DFT results

[HSE06] rhombohedral zirconium(II) bromide in R-3, (10-11) slab, t_film = 14.5 Å (remark: doubtful: it includes the strain energy of another functional's geometry): surface energy = -0.17 J/m2
[r2SCAN] ScZrRuCo in F-43m, (110) surface, 4.5 Å film: mean nearest-neighbour (NN) spacing = 2.551 Å, separation of the film's two opposite outermost atomic planes = 2.477 Å, shortest nearest-neighbor distance = 2.524 Å
[rev-vdW-DF2] monoclinic Cd2HgO3 in Cc (remark: doubtful): harmonic average of the effective mass of holes over crystal directions = 1.285 m_e
[MACE-MPA-0 (machine-learned potential)] Sc4Cu3AgO8 in R-3m: bulk modulus = 131 GPa